We ran B3LYP-D4/C-PCM with no outer waters on [Ba(C2H4O7P2)(H2O)4]²⁻ in aqueous solution (distorted capped trigonal prismatic, singlet, ligand bound by 3 phosphoryl O, protonated at alcohol O; ligand, in any protonation state: 1-hydroxyethane-1,1-diphosphonate) and found that its shortest Ba–O(phosphoryl) bond length is 2.636 Å, its d_max(Ba–O_phosphoryl) is 2.816 Å, its shortest Ba–OH2 bond length is 2.794 Å and its longest Ba–water bond distance is 2.974 Å. We ran r2SCAN meta-GGA on a pair made of a F interstitial defect and a Sc atom occupying a Si lattice site in 4H-SiC (P63mc) (4H polytype, charge -2, Cs symmetry, local vibrational mode: the 2nd highest of 4, mostly of atoms other than the defect's F) and found that its kinetic energy fraction of the mode localized on the larger contributor of the 2 C neighbors at 2.24 Å from the defect F is 0.59, its kinetic energy fraction of the mode localized on the smaller contributor of the 2 C neighbors at 2.24 Å from the defect F is 0.21, its normalised kinetic energy distribution (KED) weight of the Si atom contributing more to the mode out of 2 nearby is 0.07, its KE(defect F)/KE(mode) is 0.03 and its fractional contribution of a nearby silicon atom to the kinetic energy of the mode (lesser of 2 such contributions) is 0.03. We ran optB88-vdW//rev-vdW-DF2 on the surface reaction CH3C(CH3)OH_ads → CH3C(CH2)OH_ads + H_ads on single-crystal W(110) (remark: not checked against measurements) and found that its energy of reaction with all species adsorbed separately is -0.77 eV. When an In monomer on Hf(0001) is calculated with RPBE (remark: the same calculation in r2SCAN+rVV10 missed its lab check on barriers; the slab's magnetism may be an artefact), the surface migration energy by the hopping mechanism, easiest direction is 0.109 eV. When H3PO4-mediated Si–O bond hydrolysis in SiF3–OSi(OSiH3)3 (SiO2 cluster model) in water (1 M etchant, 3 more waters treated explicitly, associative channel) is calculated with PBE0-D3(BJ)/SMD//B3LYP-D4 (remark: this method missed its lab check; in ωB97M-V/SMD it lies below a neighboring minimum, so is no barrier from that side), the ΔG‡ of TS3 (step with 2 H transfers) with respect to the separated reactants at 25 °C is 23.2 kJ mol⁻¹. When the gas-phase protolysis WH2Cp2 + PH3 → WH2(PH2)Cp + CpH is calculated with ωB97M-V//ωB97X-D3(BJ) (remark: this method missed its lab check on activation energies), the enthalpy of the singlet transition state for step 2 of 2 relative to the separated reactants at 298 K is 188.9 kJ mol⁻¹. We ran RPBE on rescaled r2SCAN geometries on C trapped at a vacancy of V in VSi2 (P6222) (C next to 4 Si and 1 V, including the vacancy's formation, C taken from diamond, removed V referred to the pure element) (remark: not checked against measurements) and found that its energy of solution ΔE_sol (ZPE not included) is 4.91 eV. We ran rev-vdW-DF2 on CH3 adsorbed on Al/Co-terminated CoAl(110) precovered with 3.3 CH2CHCH2 per nm² (0.91 nm² cell) (remark: this method missed its lab check on clean surfaces) and found that its binding energy to the surface (negative if bound) is -2.29 eV and its change in adsorption energy relative to the clean surface (positive = weaker binding) is 0.01 eV. We ran r2SCAN meta-GGA on a regular O atom (as a self-trapping site) near the interface of amorphous HfO2 on amorphous InGaZn4O7 (z = 3.7 Å into a-HfO2 (z = 0 at interface 1), bonding neighbors: 2 Hf) (remark: one site in one model; a metastable level in HSE06; the glass itself may hold the carrier; the same calculation in HSE06 missed its lab check) and found that its defect level (+1/0) above E_V of a-InGaZn4O7 is 0.31 eV. When a pair made of a Zr atom occupying a Si lattice site and a S atom occupying an O lattice site in low quartz (SiO2) (net spin moment: 0 μB for charge +2, 1 μB for charge +1, metastable defect configuration for charge +2) is calculated with DD-r2SCAN (remark: it has rearranged away from the named sites; a lower electronic state was found; one vibration describes it poorly; such barriers missed their lab check, and real ones can be far lower), the Marcus-theory energy barrier to electron capture, initial charge +2 is 1.98 eV, the classical barrier to hole trapping by the defect in charge state +1, from configuration-coordinate curves is 0.05 eV and the Marcus activation energy for hole capture by the defect in charge state +1 is 0.08 eV. When one adsorbed Ir atom on the bare (110) surface of InP is calculated with DFT (PBEsol) (remark: the same calculation in r2SCAN+rVV10 missed its lab check on barriers; the adatom is metastable, as it's lower once it enters or rearranges the surface; it may sink or react before it hops; it lies within the top layers, so is no ordinary adatom; probably depends on the cell's size), the surface migration energy by the hopping mechanism, easiest direction is 0.605 eV. We ran DFT (PBEsol) on the band of the symmetric Si-B stretch of BH2 bonded to two Si (one mode per cell) at the reacting site after the step B2H6(g) → BH3* + BH3(g) (at the two atoms of one dimer (bare Si and bare Si)) on Si0.25Ge0.75(001)-2×1:H (termination intact outside the reaction site) (lateral cell size 2.5 nm²) (remark: the product may have lower forms) and found that its average length of the bonds undergoing the stretching vibration is 2.059 Å. We ran r2SCAN meta-GGA on an O atom (bonded to 1 In and 2 Ga; 2.70 Å from the defect) at an O vacancy holding two H (charge +2; as one H on metal and a hydroxyl; the missing O was bonded to 2 Ga and 1 Zn; nearest metals Ga at 1.6 Å, Zn at 2.7 Å, Ga at 2.8 Å, Ga at 2.8 Å and Ga at 3.1 Å) in amorphous In-Ga-Zn oxide (In:Ga:Zn = 1:2:1) (remark: not checked against measurements; a learned potential made the glass; without the cell's charged background, about 0.2 eV higher per unit of positive charge; with the core hole its sign may differ) and found that its initial-state ΔBE(O 1s) vs. the O mean in the defect-free film is 0.43 eV and its initial-state chemical shift of the O 1s XPS binding energy from the same atom's defect-free value is 0.44 eV. We ran r2SCAN + T-matrix and Boltzmann transport on a W atom occupying an Al lattice site in cubic AlSb (F-43m) (charge state +1, 2 unpaired electrons, free-carrier scattering neglected, defect concentration 1 × 10²⁰ cm⁻³) (remark: this method missed its lab check on dopants that give free carriers; the defect's scattering is probably a little low; leaves out scattering by the defect's spin or reorientation) and found that its 200 K lattice thermal conductivity is 29.3 W/(m·K), its 400 K lattice thermal conductivity is 18.4 W/(m·K) and its 600 K lattice thermal conductivity is 13.5 W/(m·K). We ran HSE06 hybrid DFT on N on O's site next to N on O's site in HfSiO4 (I41/amd) (in its lowest form at each charge) (remark: not checked against measurements) and found that its lowest eigenvalue of the elastic dipole tensor in charge state 0 (positive for lattice expansion) is -4.7 eV, its middle principal value of the elastic dipole tensor P_ij at q = 0 (positive = expands the crystal) is 4.9 eV and its largest eigenvalue of the defect force-dipole tensor at charge 0 (positive when the defect expands the lattice) is 9.9 eV. When a Zn atom (bonded to 4 O and 1 H; to 5 O without the defect; 1.77 Å from the defect) at interstitial H (charge -1; as H on metal; nearest metals Zn at 1.8 Å, Zn at 1.8 Å, Zn at 2.5 Å, Zn at 2.7 Å and In at 3.0 Å) in a-InGaZnO (In:Ga:Zn = 1:1:2) is calculated with r2SCAN meta-GGA (remark: not checked against measurements; a learned potential made the glass; usually not the lowest form at this charge; without the cell's charged background, about 0.2 eV higher per unit of positive charge; with the core hole its sign may differ), the initial-state ΔBE(Zn 1s) vs. the Zn mean in the defect-free film is 0.18 eV and the initial-state chemical shift of the Zn 1s XPS binding energy from the same atom's defect-free value is -0.22 eV. We ran optB86b-vdW on parallel bilayer GaS with AbbA BccB stacking (ε_xx = ε_yy = +2%, atomic planes listed from the bottom, A/B/C for anions and a/b/c for cations) (remark: not checked against measurements) and found that its interlayer distance between facing atomic planes is 3.095 Å, its dipole potential step (upper vacuum relative to lower vacuum) is -10.3 mV, its wavenumber of the rigid-layer shear mode is 16.9 1/cm, its layer-breathing mode (LBM) frequency for rigid layers is 30.6 1/cm and its difference in mean electrostatic potential at the atomic sites (upper layer minus lower) is -10.5 mV. We ran rev-vdW-DF2 on an ordered monolayer of the phosphonic acid C6H2F5O3P (R-PO(OH)2 → RPO3H* + ½ H2, R = pentafluorophenyl) on bare NiAl(110) (3.46 molecules per nm², 2 per cell) (remark: not checked against measurements) and found that its reaction energy per molecule relative to the uncoated surface and gas-phase molecules (negative = favorable) is -2.49 eV, its monolayer formation energy per unit area from the uncoated surface and the gas (negative if favourable) is -8.6 eV/nm² and its surface work function prior to functionalisation is 4.91 eV. We ran PBEsol on r2SCAN geometries on a Be atom occupying a N lattice site in hexagonal TaN (P-62m) (rich limits from the elemental reference phases or the onset of spontaneous vacancy formation, neglecting secondary compound phases) (remark: not checked against measurements; may not be converged with the cell's size) and found that its solution energy of Be under Ta-rich conditions, relative to bulk Be is 2.56 eV and its solution energy of Be under N-rich conditions, relative to bulk Be is 5.24 eV. When an O atom (bonded to 1 Ga and 2 Zn; 2.69 Å from the defect) at an O vacancy with one H 4.3 Å away (charge +1; as H on metal; the missing O was bonded to 2 In and 1 Ga; the metals nearest to the vacant site are Ga at 1.9 Å, In at 2.4 Å, In at 2.9 Å, Zn at 3.3 Å and Zn at 4.0 Å) in low-density a-InGaZnO4 model with ρ = 4.75 g·cm⁻³ is calculated with r2SCAN meta-GGA (remark: not checked against measurements; a learned potential made the glass; without the cell's charged background, about 0.2 eV higher per unit of positive charge; with the core hole its sign may differ), the initial-state ΔBE(O 1s) vs. the O mean in the defect-free film is -0.51 eV and the initial-state chemical shift of the O 1s XPS binding energy from the same atom's defect-free value is -0.39 eV. When a pair made of an O atom occupying an As lattice site and a C atom occupying an As lattice site in cubic AlAs (charge 0, atom: Al with 1 C at 1.94 Å and 2 As at 2.45 Å, 1.9 Å from the defect) is calculated with HSE06 ΔSCF on r2SCAN geometries (remark: such values missed their lab check, which had only other elements; one k-point can split like atoms by about 0.3 eV), the binding-energy shift of the Al 2p photoemission peak from its position in the defect-free material is 0.59 eV. We ran PBE0-D3(BJ)/SMD//B3LYP-D4 on the aqueous reaction HF + H16Ge10O (SMILES [OH][Ge]12[GeH2][GeH]3[GeH2][GeH]([GeH2][GeH]([GeH2]3)[GeH2]1)[GeH2]2) → H17FGe10O (SMILES [OH][Ge]1([F])[GeH2][GeH]2[GeH2][GeH]([GeH3])[GeH2][GeH]([GeH2]2)[GeH2]1) (1 mol dm⁻³ in pure water, undissociated forms, no explicit solvent) (remark: checked against only a few measurements; the continuum hydrates HF too weakly) and found that its free-energy change ΔG from reactants to products at 25 °C is 2.1 kJ mol⁻¹. When Se on Pt's site at the top of the slip by 1/6[11-2] on (111) in Pt (Fm-3m) is calculated with r2SCAN meta-GGA (remark: not checked against measurements; a lower structure may be missing), the E_seg at the site nearest the fault plane, negative for binding is -0.281 eV and the change in fault energy per 1% of sites, estimated for a dilute random solid solution is -16.6 mJ/m². When an O atom (bonded to 2 In, 1 Ga and 1 Zn; to 2 In and 1 Ga without the defect; 2.81 Å from the defect) at an O vacancy with one H 6.8 Å away (charge +1; as H on metal; the missing O was bonded to 2 In, 1 Ga and 1 Zn; the metals nearest to the vacant site are Zn at 1.9 Å, In at 1.9 Å, Ga at 2.3 Å, In at 2.5 Å and In at 3.4 Å) in amorphous In-Ga-Zn oxide (In:Ga:Zn = 3:2:1) is calculated with r2SCAN meta-GGA (remark: such values missed their lab check; a learned potential made the glass; includes a lasting rearrangement of the glass), the C_Q(¹⁷O) is -2.92 MHz and the EFG asymmetry parameter η is 0.84. We ran r2SCAN meta-GGA on a Pt atom occupying a Ti lattice site in rutile (TiO2) (M_tot = 2 μ_B at q = +2, M_tot = 1 μ_B at q = +1) (remark: the spin is unsure; depends on the cell's size) and found that its generalised configuration coordinate offset ΔQ between the +2 and +1 charge states is 1.35 amu^½ Å and its largest atom displacement on changing charge state, +2/+1 is 0.06 Å. When AlH(CH3) adsorbed on the (111) face of Al3Sc terminated by both aluminum and scandium and already bearing 10.3 scandium adatoms per square nanometer (simulation cell of 1.16 nm² in the surface plane) is calculated with rev-vdW-DF2 (remark: an adsorbed state may be short-lived), the total net Bader charge summed over the adsorbate atoms is -1.55 e, the change in surface work function after adsorption is -0.12 eV and the harmonic ν_max of the adsorbate is 3001 1/cm. When a Si dangling-bond defect with one Si-O and two Si-Si back bonds near the interface between the HfO2/SiO2 gate dielectric and Si(001) (model 2) (0.5 Å into the Si from interface 1, the upper (001) face of Si against SiO2, total charge 0, reaction: Si• + NH3 → Si-NH2 + H) is calculated with r2SCAN+rVV10 + transition-state theory with a kT/h prefactor (remark: one path at one site in one model; the bonds that change differ from those named; the released atom ends up bonded, not free; not checked against measurements), the common logarithm of the zero-point-corrected back-reaction rate in s⁻¹ at 125 °C is -3.9 and the common logarithm of the zero-point-corrected back-reaction rate in s⁻¹ at 400 °C is 3.2. We ran r2SCAN molecular dynamics on the recoil ejection of HfCl from the surface of initially bare amorphous HfO2, with O replaced by 2 Cl at 2.5 per nm² (outward-normal kick to the whole HfCl group incl. shared ligands, 3 Hf-O, 3 Hf-Cl and 1 Cl-Hf bonds to the surface, Hf 3.63 Å below the highest atom, 1.19 nm² cell, 0 K, one trajectory, 19.79 eV recoil, departing fragment = kicked atoms plus ligands that stayed on them, minus any that broke away) (remark: may be off, as the trajectory didn't conserve energy well; a learned potential made the glass) and found that its normal-component kinetic energy of the leaving fragment at 130.42 fs is 3.21 eV, its normal-component kinetic energy of the leaving fragment at 163.42 fs is 1.91 eV, its normal-component kinetic energy of the leaving fragment at 211.41 fs is 1.06 eV, its normal-component kinetic energy of the leaving fragment at 256.41 fs is 1.22 eV, its normal-component kinetic energy of the leaving fragment at 315.03 fs is 0.95 eV and its normal-component kinetic energy of the leaving fragment at 361.02 fs is 1.37 eV. We ran ωB97M-V/SMD//B3LYP-D4 with no outer waters on [VO(NO3)(H2O)4]+ in aqueous media (distorted octahedral, doublet, ligand bound by 1 O; ligand, in any protonation state: nitrate) and found that its ε_HOMO is -10.754 eV, its ε_LUMO (orbital may be diffuse) is -0.191 eV, its continuum solvation energy is -409.8 kJ mol⁻¹ and its dipole moment about the center of mass is 19.70 D. When the gas-phase protolysis Ti(CH3)Cl3 + CH3CH(CH3)OH → Ti(CH3CH(CH3)O)(CH3)Cl2 + HCl is calculated with ωB97M-V//ωB97X-D3(BJ) (remark: this method missed its lab check on activation energies), the 298 K activation enthalpy for the singlet channel measured from the separated-reactant asymptote is 9.1 kJ mol⁻¹. When atomic Br adsorbed on Al-terminated Al3Ta(110) precovered with 7.2 Br per nm² (simulation cell of 1.4 nm² in the surface plane) is calculated with r2SCAN+rVV10//rev-vdW-DF2 (remark: the same calculation in rev-vdW-DF2 missed its lab check on clean surfaces; the surface itself rearranges; the layer rearranges into a lower form than its reference; the layer has a lower arrangement that the search missed; may include a further rebuilding of the surface), the binding energy to the surface (negative if bound) is -3.02 eV. When a Tc atom occupying a Ga lattice site in alpha-GaN (charge +2, spin 1, about C3v symmetry, nucleus: Ga with 4 N at 1.93 to 2.03 Å, 3.26 Å from the atom with the most spin, mean of 3 alike) is calculated with HSE06 hybrid DFT (remark: the isotropic part lacks core polarization), the smallest-magnitude principal value of the ⁶⁹Ga hyperfine tensor is 16.4 MHz, the middle principal value of A(⁶⁹Ga) by magnitude is 16.5 MHz and the gallium-69 hyperfine parameter along the principal axis of strongest coupling is 25.4 MHz.